Computed values

According to r2SCAN, ScNi3Ga2 (P63/mmc) (-1% uniaxial strain along [0001]) has a mean transverse strain of 0.233 %.
According to r2SCAN, hexagonal CSnY2 (P63/mmc) (under uniaxial strain of -1.2% in the [11-20] direction) has a mean transverse strain of 0.256 %.
According to r2SCAN, tetragonal Ba2O6SnTi (P4/mmm) (under uniaxial strain of +1.5% in the [001] direction) has a mean transverse strain of -0.371 %.
At the r2SCAN level, rhombohedral Cu3Ga2Pt2 (R3m) (under uniaxial strain of +1.5% in the [0001] direction) shows a mean transverse strain of -0.481 %.
At the r2SCAN level, tetragonal PSiTi (P4/nmm) (under uniaxial strain of +1.5% in the [110] direction) shows a mean transverse strain of -0.199 %.
According to r2SCAN, tetragonal Mo5Ni4 (I4/mmm) (under uniaxial strain of +2% in the [110] direction) has a mean transverse strain of -0.793 %.
At the r2SCAN level, MgZn4Se2Te3 (R3m) (+1% uniaxial strain along [11-20]) shows a mean transverse strain of -0.286 %.
At the PBEsol level, trigonal N2TiW (P3m1) (under uniaxial strain of +1.6% in the [1-100] direction) shows a mean transverse strain of -0.580 %.
According to r2SCAN, rhombohedral In2LuMgPd4 (R-3m) (under uniaxial strain of +1.5% in the [0001] direction) has a mean transverse strain of -0.442 %.
According to r2SCAN, tetragonal Mg3Rh4Ti (P4/mmm) (under uniaxial strain of +1.2% in the [001] direction) has a mean transverse strain of -0.364 %.
At the r2SCAN level, AuCu3Sn4 (P-3m1) (-0.5% uniaxial strain along [11-20]) shows a mean transverse strain of 0.195 %.
At the PBEsol level, tetragonal FeGaPt2 (I4/mmm) (under uniaxial strain of +2% in the [001] direction) shows a mean transverse strain of -0.676 %.